DFT results

Within r²SCAN with a full core hole, an O atom (neighbours Zn at 1.94 Å (which has 4 O), Ga at 1.95 Å (5 O), Zn at 2.00 Å (5 O), Zn at 2.06 Å (5 O)) in a-Ga-Zn-O (cation ratio Ga:Zn = 1:2) (defect-free, quenched sample 3, 1 eV broadening, energy scale calibrated to ZnO's measured peak) (remark: such values missed their lab check; a learned potential made the glass) is found to have a leading-edge position of the O K-edge XAS at σ_abs = 0.25 Mb of 532.41 eV, a center of gravity of the O K-edge absorption from 528 to 548 eV of 538.89 eV, an O K-edge XANES peak energy (peak 1 of 2) of 535.0 eV and an energy of the 2nd of 2 peaks in the O K-edge XANES of 540.9 eV.
O at a vacancy of Pt near Pt on Al's site in Pt2Al3 (space group P-3m1) (replacing one 1a Al atom) was studied in r2SCAN, where its distance from the O defect atom to the nearest Pt site of the perfect lattice equals 1.29 Å.
Within harmonic transition-state theory on optB88-vdW//rev-vdW-DF2, the reaction HCHO* → HCO* + H* on Ru(0001) precovered with 1.3 PhEt per nm² (1.59 nm² cell, PhEt: ethylbenzene) (remark: the same calculation in rev-vdW-DF2 missed its lab check on clean surfaces' barriers) is found to have a log10 of the forward rate coefficient in s⁻¹ at 200 °C of 12.4, a log10 of the forward rate coefficient in s⁻¹ at 300 °C of 12.5 and a log10 of the forward rate coefficient in s⁻¹ at 400 °C of 12.6.
The band of the Si-O stretch of O bonded to Ru and Si (the higher in wavenumber of 2 such; one mode per cell) at the reacting site after the step O-H* + O-Ru(EtCp)* → (O)2Ru* + EtCpH (earlier: Ru(EtCp)(dmpd) binds at O-H and loses dmpd as Hdmpd; dmpd = 2,4-dimethylpentadienyl) on SiO2 (amorphous, surface OH: 4.1 nm⁻²) (1.5 nm² cell) was studied in PBEsol (remark: not checked against measurements; one small patch, and a learned potential made the glass; the product may have lower forms), where its infrared band strength per cell for out-of-plane polarisation equals 84 km/mol.
The adsorbed product of the step O-H* + Zr(NEtMe)4 → O-Zr(NEtMe)3* + HNEtMe on hydroxylated m-ZrO2(001) at a bridging OH coverage of 7.5 nm⁻² (coverage 0.93 per nm²) was studied in r²SCAN on r²SCAN+rVV10 geometries (remark: the product may have lower forms), where its vacuum-level shift upon adsorption (vs. the adsorbate-free surface) equals -0.54 eV.
An O atom (neighbours Zn at 1.82 Å (which has 3 O), Zn at 2.00 Å (4 O), Zn at 2.06 Å (4 O), Zn at 2.16 Å (4 O); 2.46 Å from the defect) at an O vacancy (charge +2; the missing O was bonded to 4 Zn; nearest metals Zn at 2.1 Å, Zn at 2.3 Å, Zn at 2.3 Å, Zn at 2.4 Å and Zn at 2.9 Å) in amorphous Ga-Zn oxide (Ga:Zn = 1:5) (1 eV broadening, energy scale calibrated to ZnO's measured peak) was studied in LAK with a full core hole on r²SCAN geometries (remark: not checked against measurements; a learned potential made the glass), where its O K-edge XAS peak cross-section (1st of 5 peaks) equals 0.85 Mb, its σ_abs at O K-edge peak 2 of 5 equals 0.78 Mb, its O K-edge absorption cross section at the 3rd of 5 peaks equals 0.82 Mb, its cross section at the 4th of 5 maxima in the O K-edge XANES equals 0.45 Mb and its cross section at the 5th of 5 maxima in the O K-edge XANES equals 0.49 Mb.
An In atom (with a share of the trapped electrons; neighbours O at 2.09, 2.10, 2.12 and 2.22 Å; nearest metal In at 2.90 Å; 1.9 Å from the defect) at an O vacancy (charge 0; the missing O was bonded to 4 In; nearest metals In at 1.9 Å, In at 1.9 Å, In at 2.3 Å, In at 2.4 Å and In at 3.8 Å) in a-In-Zn-O (cation ratio In:Zn = 5:1) was studied in LAK ΔSCF on r²SCAN geometries (remark: not checked against measurements; a learned potential made the glass; it may ionize in a larger cell), where its In 3d core-level binding energy shift relative to the In average in the defect-free film equals -0.48 eV.
Co in an interstitial position (Co(i)) in Si2CN4 (space group Aea2) was studied in r²SCAN with HSE06 band edges (remark: a lower state may be missing; less sure for a partly filled d or f shell; a charge may not be stable; the host's gap may be too narrow), where its (−/0) level relative to the valence band maximum equals 3.91 eV, its (−/0) level's depth below the conduction band minimum equals 1.87 eV, its (2−/−) level relative to the valence band maximum equals 4.04 eV and its (2−/−) level's depth below the conduction band minimum equals 1.73 eV.
Within RPBE on rescaled rev-vdW-DF2 geometries, subsurface interstitial O under the Al-terminated NiAl(100) surface (the most weakly bound atom of an adsorbed layer of 10.6 O atoms/nm² (7 per cell), with the others left on the surface, most stable site up to 2.15 Å deep) (remark: the same calculation in rev-vdW-DF2 missed its lab check on pure metals; the layer reconstructs the surface, and other reconstructions may be lower; a whole plane shifted sideways, so it may depend on the slab's size; metastable, as a structure with a displaced host atom lies lower; reference state: metastable, as a structure with a displaced host atom lies lower) is found to have an energy relative to adsorbed O of 1.53 eV.
Within r2SCAN, the Ca–H complex (Ca(Al)–H(i)) in alpha-Al2O3 (space group R-3c) (in its lowest form at each charge) (remark: the supercell may bias an open shell's anisotropy; not checked against measurements) is found to have a slope of defect formation energy vs. (001) biaxial tensile strain, charge state +2, Fermi level at VBM of -234 meV/%, a strain derivative of the defect formation energy for uniaxial stress along [100] (tensile strain positive), charge state +2, EF at the VBM, minimum over defect orientations of -113 meV/% and a max ∂E_form/∂ε for [100] uniaxial stress, tension positive, maximum taken over orientations, charge state q = +2, εF = VBM of -28 meV/%.
Within optB88-vdW//rev-vdW-DF2, the reaction BH3* + F* → BH2* + HF* on Mo(321) precovered with 10.8 F per nm² (1.11 nm² cell) (remark: the same calculation in rev-vdW-DF2 missed its lab check on clean surfaces' barriers; it binds differently on the clean surface) is found to have a ΔΔE_TS (covered − clean, each vs. gas phase) of 1.94 eV.
Within RPBE, an N dangling bond bonded to two Si, close to the interface of Si2N2O on (001) Si (3.2 Å into the amorphous Si2N2O from interface 2, total charge 0, reaction: N• + H2 → N-H + H) (remark: one path at one site in one model; only one step of a longer route, starting from an intermediate; not checked against measurements) is found to have a reverse energy barrier of 0.39 eV.